At the spin-polarised G0W0 from HSE06 (with r2SCAN+U's spin-orbit coupling added) level, AlVO₃ (R-3, #148) (start: HSE06) shows a HSE06+G0W0 band gap with spin-orbit coupling of 2.87 eV, a CBM spin splitting (G0W0+SOC, HSE06 starting point) of 0.00 eV and an E(lowest empty d) − E_CBM (G₀W₀/HSE06 + SOC) of 0.00 eV.
According to spin-polarised G0W0 from HSE06 (with r2SCAN+U's spin-orbit coupling added), Ba₂MnTiO₅ (Ima2, #46) (start: HSE06) has a HSE06+G0W0 band gap with spin-orbit coupling of 2.79 eV, a CBM spin splitting (G0W0+SOC, HSE06 starting point) of 0.00 eV and an E(lowest empty d) − E_CBM (G₀W₀/HSE06 + SOC) of 0.19 eV.
According to spin-polarised G0W0 from HSE06 (with r2SCAN+U's spin-orbit coupling added), SrNi₄O₈ (R-3m, #166) (start: HSE06) has a HSE06+G0W0 band gap with spin-orbit coupling of 2.17 eV, a CBM spin splitting (G0W0+SOC, HSE06 starting point) of 0.00 eV and an E(lowest empty d) − E_CBM (G₀W₀/HSE06 + SOC) of 0.00 eV.
At the spin-polarised G0W0 from HSE06 (with r2SCAN+U's spin-orbit coupling added) level, CdNi₂O₄ (I4₁/amd, #141) (start: HSE06) shows a HSE06+G0W0 band gap with spin-orbit coupling of 1.86 eV, a CBM spin splitting (G0W0+SOC, HSE06 starting point) of 0.51 eV and an E(lowest empty d) − E_CBM (G₀W₀/HSE06 + SOC) of 0.00 eV.
At the spin-polarised G0W0 from HSE06 (with r2SCAN+U's spin-orbit coupling added) level, Mg₂MnWO₆ (R3, #146) (start: HSE06) shows a HSE06+G0W0 band gap with spin-orbit coupling of 3.88 eV, a CBM spin splitting (G0W0+SOC, HSE06 starting point) of 0.00 eV and an E(lowest empty d) − E_CBM (G₀W₀/HSE06 + SOC) of 0.00 eV.